First-principles data

Formula & Space group & Case & Functional & Result \\
\hline
Ga5Al2As4Sb3 & R3m & -1.5% biaxial strain in the (10-10) plane, other dimensions held & SevenNet-0 (machine-learned potential) & strain energy E$_s$ 4.316 meV per atom; mean in-plane normal stress in the tension-positive convention -1.820 GPa \\
Fe$_4$HfSi$_3$ & P4/mmm & -2% biaxial strain in the (001) plane & MS-PBEl & strain energy E$_s$ 14.72 meV per atom; mean in-plane normal stress in the tension-positive convention -10.21 GPa \\
PbSe$_2$ & I4/mcm & +0.75% uniaxial strain along [100] & sX-LDA & strain energy E$_s$ 0.138 meV per atom; longitudinal stress in uniaxial tension (+) or compression (−) 0.242 GPa \\
LaFClI & R3m & -0.75% biaxial strain in the (0001) plane & r2SCAN+D3(BJ) & strain energy E$_s$ 1.273 meV per atom; mean in-plane normal stress in the tension-positive convention -0.990 GPa \\
zinc-blende InP & F-43m & +2.4% shear strain between [110] and [001] & rMS-RPBEl & strain energy E$_s$ 2.077 meV per atom; tangential stress 1.050 GPa \\
InAlN2 & Pmc21 & -2.4% biaxial strain in the (010) plane & PBEsol & strain energy E$_s$ 14.29 meV per atom; mean in-plane normal stress in the tension-positive convention -7.503 GPa \\
ordered In$_{0.6}$Ga$_{0.4}$As & R3m & -1.5% biaxial strain in the (0001) plane & r2SCAN & strain energy E$_s$ 4.941 meV per atom; mean in-plane normal stress in the tension-positive convention -2.065 GPa \\
Mg6TiO8 & Fm-3m & -1.5% uniaxial strain along [001] & r2SCAN & strain energy E$_s$ 1.587 meV per atom; longitudinal stress in uniaxial tension (+) or compression (−) -3.466 GPa \\
ordered AlP$_{0.75}$As$_{0.25}$ & Amm2 & -3% biaxial strain in the (010) plane & PET-OMat-S (machine-learned potential) & strain energy E$_s$ 20.00 meV per atom; mean in-plane normal stress in the tension-positive convention -5.024 GPa \\
Cu3Au-type PtNi$_3$ & - & +1% biaxial strain in the (001) plane & MEAM (force field) & strain energy E$_s$ 1.877 meV per atom; mean in-plane normal stress in the tension-positive convention 2.482 GPa \\
MgZn2S2Se & P3m1 & +1% biaxial strain in the (0001) plane, other dimensions held & PET-OMat-S (machine-learned potential) & strain energy E$_s$ 1.923 meV per atom; mean in-plane normal stress in the tension-positive convention 1.349 GPa \\
antiperovskite La3InO & Pm-3m & +1.5% uniaxial strain along [110] & SevenNet-l3i5 (machine-learned potential) & strain energy E$_s$ 0.859 meV per atom; longitudinal stress in uniaxial tension (+) or compression (−) 0.681 GPa \\
ordered Sn$_{0.5}$Ge$_{2.5}$N$_4$ & F$\bar{4}$3m & +1.6% biaxial strain in the (001) plane, other dimensions held & r2SCAN+SOC & strain energy E$_s$ 8.324 meV per atom; mean in-plane normal stress in the tension-positive convention 7.646 GPa \\
Sr$_2$Ta$_2$O$_7$ & Cmcm & +1.12% shear strain between [100] and [001] & r2SCAN & strain energy E$_s$ 0.583 meV per atom; tangential stress 1.190 GPa \\
TaP & I41md & +0.8% biaxial strain in the (001) plane & Hartree-Fock+SOC & strain energy E$_s$ 3.009 meV per atom; mean in-plane normal stress in the tension-positive convention 3.630 GPa \\
tiemannite (HgSe) & - & -1% uniaxial strain along [111] & r2SCAN & strain energy E$_s$ 0.481 meV per atom; longitudinal stress in uniaxial tension (+) or compression (−) -0.532 GPa \\
Ta7Mo & Cmmm & -0.8% biaxial strain in the (010) plane & PET-OMat-S (machine-learned potential) & strain energy E$_s$ 1.407 meV per atom; mean in-plane normal stress in the tension-positive convention -1.553 GPa \\
LiSn2I5 & C2 & -1% uniaxial strain along [100] & r2SCAN & strain energy E$_s$ 0.222 meV per atom; longitudinal stress in uniaxial tension (+) or compression (−) -0.179 GPa \\
Cu$_2$TeBr$_6$ & R$\bar{3}$ & +2.4% uniaxial strain along [1-100] & r2SCAN+D3(BJ) & strain energy E$_s$ 1.467 meV per atom; longitudinal stress in uniaxial tension (+) or compression (−) 0.677 GPa \\
PbSnSSe & R3m & -3% biaxial strain in the (0001) plane, other dimensions held & SevenNet-0 (machine-learned potential) & strain energy E$_s$ 16.23 meV per atom; mean in-plane normal stress in the tension-positive convention -3.304 GPa \\
GeSiC & Imm2 & +1.5% uniaxial strain along [100] & r2SCAN+rVV10 & strain energy E$_s$ 2.535 meV per atom; longitudinal stress in uniaxial tension (+) or compression (−) 3.889 GPa \\
AlB$_2$N$_3$ & P$\bar{4}$m2 & +1.5% biaxial strain in the (001) plane, other dimensions held & OFR2 & strain energy E$_s$ 6.638 meV per atom; mean in-plane normal stress in the tension-positive convention 9.907 GPa \\
Bi2O2S & P-3m1 & +2% biaxial strain in the (0001) plane, other dimensions held & AM05 & strain energy E$_s$ 9.561 meV per atom; mean in-plane normal stress in the tension-positive convention 4.163 GPa \\
Sc$_2$AsTe & P6$_3$/mmc & -3% biaxial strain in the (0001) plane & PET-OMat-S (machine-learned potential) & strain energy E$_s$ 14.71 meV per atom; mean in-plane normal stress in the tension-positive convention -3.483 GPa \\
orthorhombic WO$_3$ & Pbcn & +1% uniaxial strain along [100], other dimensions held & r2SCAN & strain energy E$_s$ 0.545 meV per atom; longitudinal stress in uniaxial tension (+) or compression (−) 0.612 GPa \\
ZnTiN$_2$ & I$\bar{4}$2d & +3% biaxial strain in the (001) plane & PET-OMat-S (machine-learned potential) & strain energy E$_s$ 10.34 meV per atom; mean in-plane normal stress in the tension-positive convention 4.361 GPa \\
AlN & F-43m & +1.5% uniaxial strain along [111], other dimensions held & PBEsol & strain energy E$_s$ 3.123 meV per atom; longitudinal stress in uniaxial tension (+) or compression (−) 6.482 GPa \\
tetragonal zircon BiVO$_4$ & I4$_1$/amd & -0.8% uniaxial strain along [100] & MACE-MPA-0 (machine-learned potential) & strain energy E$_s$ 0.492 meV per atom; longitudinal stress in uniaxial tension (+) or compression (−) -1.339 GPa \\
wurtzite MgTe & - & -1.5% biaxial strain in the (0001) plane & PBEsol & strain energy E$_s$ 2.793 meV per atom; mean in-plane normal stress in the tension-positive convention -0.907 GPa \\
alpha-TeO$_2$ & P4$_1$2$_1$2 & +2.4% uniaxial strain along [100], other dimensions held & MACE-MPA-0 (machine-learned potential) & strain energy E$_s$ 1.324 meV per atom; longitudinal stress in uniaxial tension (+) or compression (−) 1.059 GPa \\
CsKCd$_2$SPo$_2$ & Cm & +2.4% biaxial strain in the (001) plane & PBEsol & strain energy E$_s$ 3.677 meV per atom; mean in-plane normal stress in the tension-positive convention 0.659 GPa \\
Y$_3$Sc$_2$InN$_6$ & C2/m & +3.6% uniaxial strain along [010] & AM05 & strain energy E$_s$ 12.90 meV per atom; longitudinal stress in uniaxial tension (+) or compression (−) 8.411 GPa \\